Simulation summary

With r2SCAN-D4//ωB97X-D3(BJ), we obtain for the gas-phase dissociative electron attachment e⁻ + HfCp2Me → HfCp2 + CH3⁻ (remark: not checked against measurements; a ground state's spin is unsure) a thermochemical threshold energy at 0 K of 3.12 eV. With DD-PBE0, we obtain for interstitial O2 in a-InGaZnO with In:Ga:Zn = 5:1:3 (Fermi level at the conduction band minimum, against O2 gas) (remark: a learned potential made the glass; not checked against measurements, and a related check on crystals missed; without dispersion) a standard deviation over sites beside voids of the formation energy (charge 0) of 0.53 eV, a standard deviation over sites beside voids of the formation energy (charge -1) of 0.29 eV and a standard deviation over sites beside voids of the formation energy (charge -2) of 0.24 eV. With CCSD(T)//ωB97X-D3(BJ), we obtain for the gas-phase ion-pair formation e⁻ + AlH(tBu) → Al(tBu)⁺ + H⁻ + e⁻ (remark: not checked against measurements) a thermochemical threshold energy at 0 K of 8.36 eV. Calculations on Al(N(CH3)2)2(EtCp) adsorbed on Al-terminated RuAl(100) with rev-vdW-DF2 yield a Al-N bond length within the adsorbate of 1.95 Å and a C-N bond length within the adsorbate of 1.48 Å.